Simulation summary

Cl1 Rb1 Te2 Th1 in P21/m, monoclinic was studied in r2SCAN+rVV10, where its electron density-of-states effective mass equals 1.7 m0, its effective density of states in the conduction band at 300 K equals 5.5e+19 cm⁻³, its energy of the next conduction band above the lowest one equals 0.29 eV, its hole effective mass m_h* equals 1.5 m0, its valence band DOS mass equals 1.9 m0 and its valence-band effective DOS at 300 K equals 6.7e+19 cm⁻³.
Within r²SCAN, Ba3CdPtO6 in R-3c is found to have a calculated smallest direct gap including spin–orbit coupling (SOC) of 2.74 eV.
Al8 Fe9 Hf2 in R-3m, rhombohedral was studied in r²SCAN, where its average partial charge on hafnium by Bader partitioning equals 1.45 e, its average partial charge on iron by Bader partitioning equals -1.38 e and its average partial charge on aluminum by Bader partitioning equals 1.19 e.
Within r2SCAN+rVV10, B1 Se3 Sn1 in P1, triclinic is found to have an E_f of -0.24 eV/atom.